AlAsGaN in Pm | PBE | average distance from the Al site to the atoms in its nearest-neighbour shell 1.956 Å
Al2Co3Ta in Cm | PBEsol | average distance from the Al site to the atoms in its nearest-neighbour shell 2.590 Å
AlCuNi2 in P3m1, constrained to the Ni2CuSn lattice | PBE (remark: doubtful: the result may have an error that comes from the set-up or the analysis) | average distance from the Al site to the atoms in its nearest-neighbour shell 2.732 Å
Al2NP in Cm, constrained to the Ga2NP lattice | PBEsol (remark: doubtful: the result may have an error that comes from the set-up or the analysis) | average distance from the Al site to the atoms in its nearest-neighbour shell 2.118 Å
Al6Se7 in P2_1/m | PBEsol | average distance from the Al site to the atoms in its nearest-neighbour shell 2.685 Å
Al3NPAs in Cm | PBEsol (remark: doubtful: the result may have an error that comes from the set-up or the analysis) | average distance from the Al site to the atoms in its nearest-neighbour shell 2.178 Å
Al3InO6 in Cm | PBE | average distance from the Al site to the atoms in its nearest-neighbour shell 1.880 Å